DFT results

[r2SCAN+rVV10] VSbO4 in Cc: calculated band-gap energy = 1.61 eV
[r2SCAN, of the electrons alone, at long wavelengths] Na2Ca(CO3)2 in P1: index of refraction (n) = 1.551, double refraction = 0.152; vs observed: Na2Ca(CO3)2 (zemkorite): refractive index = 1.535 (at 589 nm, in the basal plane, natural, K-bearing)
[r²SCAN] CuScSe2 in P3m1: ε∞ = 10.57, lowest optical phonon frequency ω_opt(Γ) = 83 1/cm, frequency of the highest optical mode at the Γ point (LO–TO splitting included) = 294 1/cm, average polar-mode frequency ⟨ω⟩ = 154 1/cm
[r2SCAN+rVV10] CsNa2Ag3Sb2 in R-3m, temperature: 300: four-phonon contribution to the total scattering rate of heat-carrying phonons at 300 K (BTE, r2SCAN) = 16 %, MFP below which phonons contribute 50% of κ_lat at 300 K (r²SCAN, BTE) = 8.3 nm